Calculated properties

formula  space group  theory  density [g/cc]  E_hull (compound itself excluded from the hull) [meV atom⁻¹]  cohesive energy per atom [eV per atom]  total density of states (TDOS) at EF [per eV per atom]
tetragonal Nb4N5  #119  DFT-r2SCAN  7.74  45  6.73  0.26